Compound & Symmetry & Case & Theory & Density of states within about 0.4 eV of the Fermi level [states/eV per atom] \\
\hline
Sn$_5$Ge$_7$ & P3, No. 143 & B substituting for Ge (BGe) (next to 4 Sn), site fraction 1/21 & r²SCAN+rVV10 & 0.123 \\
YPt$_3$Ni$_2$ & P6/mmm, No. 191 & - & rev-vdW-DF2 & 0.871 \\